Ag$_2$CuSn (space group Pmm2), 20 GPa; DFT-PBE; a-axis lattice constant: 4.487 Å; cell length b: 5.682 Å; unit-cell parameter c: 4.824 Å; ρ$_{calc}$: 10.75 g/cm3; nearest-neighbor distance averaged over all atoms: 2.746 Å; shortest Ag–X distance (X in the first shell): 2.728 Å
CHf$_2$In MAX phase, uniaxial strain ε = +1.2% along [1$\bar{1}$00]; DFT-PBE; a-axis lattice constant: 3.355 Å; unit-cell parameter c: 14.85 Å; ρ$_{calc}$: 11.18 g/cm3; nearest-neighbor distance averaged over all atoms: 2.496 Å; shortest Hf–X distance (X in the first shell): 2.276 Å; longest Hf bond length in the first coordination shell: 2.291 Å [experiment: unstrained CHf2In (MAX phase, P63/mmc): a = 3.3, c = 14.73 Å; unstrained CHf2In (P63/mmc): density = 11.57 g/cm³ (theoretical density from lattice parameters)]